Calculated properties

Within DFT (PBE), a germanium-for-indium substitution in half-Heusler LiInSn (1-in-8 replacement) is found to have a DOS within ~0.4 eV of EF of 0.191 states/eV per atom.
Within DFT (PBE), a (010) surface slab of nickel germanide (NiGe) (thickness: approx. 10 Å) is found to have an a-axis lattice constant of 3.284 Å, a unit-cell parameter b of 4.861 Å, an average nearest-neighbor distance of 2.382 Å and a vertical distance between the top and bottom atoms of 8.403 Å.
A neutral O vacancy (next to 6 Mg) in MgCdZnO3 (P-3m1) (48-atom cell) was studied in revTPSS (remark: doubtful: the moment doesn't fit the electron count, so bands are partly filled on this k-mesh), where its net μ_spin per cell equals 0.950 μB and its maximum local spin moment equals 0.022 μB.
PdTiMoS6 (Cm) was studied in r2SCAN+rVV10, where its DOS within ~0.2 eV of EF equals 0.176 states/eV per atom.
Within optB88-vdW, a (1 0 0)-oriented ordered TiSi₁.₅Ge₀.₅ surface (C2, no. 5) (thickness t = 6.4 Å) is found to have a theoretical band gap of 0.00 eV.
A two-dimensional crystal of Hf₂Zr₂Te₃Se₃S₂ was studied in DFT (PBEsol), where its EA equals 5.03 eV.
Within DFT (PBE), a (0 0 1)-oriented clinopyroxene magnesium metagermanate surface (thickness t = 10.3 Å) is found to have an EA of 4.48 eV.
Within PBE+rVV10L, the neutral magnesium self-interstitial in ordered Mg₀.₄Zn₀.₆O (R3m, no. 160) (30-atom supercell, referenced to the pure elements) (remark: doubtful: it includes the strain energy of another functional's geometry) is found to have an E_f of 0.57 eV.
Within PET-MAD-S 1.6 (machine-learned potential), a neutral Se-on-Te antisite (site 1 of 3) in W4Se5Te3 (P1) (24-atom cell, from the pure elements) (remark: doubtful: it includes the strain energy of another functional's geometry) is found to have an E_f of -0.78 eV.
A neutral vacancy on the gallium sublattice in Hf₅Ga₃ (P6₃/mcm, no. 193) (32-atom simulation cell, Ga-rich chemical potentials) was studied in LAK (remark: doubtful: it includes the strain energy of another functional's geometry), where its E_f equals 3.61 eV.
Within DFT (PBEsol), a (1 0 0)-oriented Mo₃Ag₂ surface (C2/m, no. 12) (thickness t = 20.4 Å) is found to have a theoretical band gap of 0.00 eV.
B5N3As2 (R3m) was studied in PET-OMat-S (machine-learned potential), where its G_VRH equals 97.11 GPa, its Young's modulus (Voigt–Reuss–Hill average) equals 249.2 GPa, its elastic stiffness c11 equals 259.0 GPa, its elastic stiffness c12 equals 124.5 GPa, its elastic stiffness c13 equals 134.2 GPa and its elastic stiffness c33 equals 490.4 GPa.